In at the Cu position (InCu) in Cu2O in Pn-3m, #224 was studied in HSE06 (remark: a further charge may be stable), where its most positive thermodynamically stable charge state equals 1 e and its lowest stable defect charge state equals 0.00 e. Within transition-state theory on r²SCAN+rVV10, the reaction [C5H7O2]* + MoO2Cl2 → Cl* + [C5H7O2]MoO2Cl* at a full inhibitor layer of acetylacetone (enol) (bound by Hacac → C5H7O2* + ½ H2; 3.3 per nm²) on bare Mo(110) (1.54 nm² cell, gas at 10 Pa) (remark: not checked against measurements; an unconfirmed saddle; the adsorbed precursor is ionized, so this holds only at about one per cell; the product can fall back, so it assumes a further step that takes 1 s; with estimated vibrations) is found to have a log10 of the net rate per site in s⁻¹ at 250 °C, for this reaction in the absence of competing ones of -10.9, a log10 of the net rate per site in s⁻¹ at 400 °C, for this reaction in the absence of competing ones of -11.7 and a log10 of the net rate per site in s⁻¹ at 550 °C, for this reaction in the absence of competing ones of -12.1. Within HISS, a-In-Ga-Zn-O (In:Ga:Zn = 1:3:6) containing an O_i defect (site forming a peroxide in charge state 0, one O bonded to Ga (1.88 Å) and Zn (2.04 Å), the other to Ga (1.99 Å) and Zn (2.00 Å), Fermi level at the CBM, relative to ½O2) (remark: a learned potential made the glass; not checked against measurements, and a related check on crystals missed; one site in one model) is found to have a formation energy in charge state 0 of 1.23 eV and a formation energy in charge state -2 of -1.57 eV. Rh(PF3) adsorbed on Si-terminated MnP-type RhSi(011) (axes b < a < c) was studied in rev-vdW-DF2, where its net Bader charge of the adsorbate equals -0.49 e, its ΔΦ_ads at an area of 1.58 nm² per adsorbate equals 0.18 eV and its largest harmonic frequency of the adsorbed species equals 809 1/cm. polar orthorhombic (Pca21) ZrO2 with Lu on 12.5% of the cation sites and Ta on 12.5% of the cation sites (0 GPa, Zr24Lu4Ta4O64 quasirandom supercell, single configuration, single domain, 1-axis on the long axis, 3-axis on the polarization vector as defined from cubic fluorite) was studied in r²SCAN+rVV10, where its frozen-ion piezoelectric constant e33 equals 0.65 C m⁻², its internal-strain part of the piezoelectric stress constant e33 equals -2.32 C m⁻² and its clamped-ion elastic modulus C33 equals 425 GPa. Within scalar-relativistic MP2, an isolated Sb⁰–La⁰ atom pair (lowest-energy spin-unrestricted solution found) (remark: unlike r2SCAN's) is found to have a 2M_S at R = 0.6 Å of 0.00 and a 2M_S at R = 0.8 Å of 2. Within ωB97M-V//ωB97X-D3(BJ), gas-phase fragmentation of the TaCl4(O2CH)⁻ anion to TaCl3(O2CH)⁻ and atomic chlorine (remark: not checked against measurements; a ground state's spin is unsure) is found to have a dissociation energy at 0 K of 4.63 eV. Within r²SCAN, Al at the Cu(111)/Ta2N(0001) coincidence interface (trigonal Ta2N, Ta-terminated) (1 solute per 0.72 nm², 13:9 surface unit cell match, twist angle 13.9°, Ta2N strain -1.2% and -1.2%) (remark: not checked against measurements; an idealized interface, with no sites tried inside the Ta2N) is found to have a minimum segregation energy over all sites, relative to a substitutional site in bulk Cu (negative if bound) of -0.11 eV.